optB88-vdW//rev-vdW-DF2 run on dissociation of SiBr2Cl2* into SiBr2Cl* and Cl* on the Si-terminated HfSi(210) surface (lattice parameters b < c < a) (remark: not checked against measurements) finished: reaction energy E_rxn, non-interacting separate adsorbates = -2.38 eV
rev-vdW-DF2 run on CH2CH* → C2H2* + H* step on a θ-CuAl2(101) slab with mixed Al/Cu termination (remark: not checked against measurements) finished: reaction energy E_rxn, non-interacting separate adsorbates = 0.19 eV
HSE06-D3(BJ)//r2SCAN+rVV10 run on otherwise H-covered Si/Ge(001)-(2×1) with 1 ML Si, reaction Cl* + H* → HCl(g) (recombinative desorption) at the two atoms of one dimer (Si-Cl and Si-H), 2.56 nm² cell (remark: not checked against measurements) finished: reaction energy including product desorption = 2.95 eV
rev-vdW-DF2 run on reaction Rh(EtCp)* → Rh(cyclo[C(CHCH3)CHCHCHCH])* + H* on Rh(100) (remark: this method puts whole depositions too far uphill; an adsorbate's ring lies on the surface, and has nearly left its metal) finished: reaction energy E_rxn, non-interacting separate adsorbates = -0.61 eV